Computed values

DFT (LDA) predicts that GaAlLa₂O₆ [R3̄, #148] (remark: doubtful: it includes the strain energy of another functional's geometry) has a mixing energy relative to LaGaO₃ and LaAlO₃ in the R3̄c structure of 3.779 meV/atom.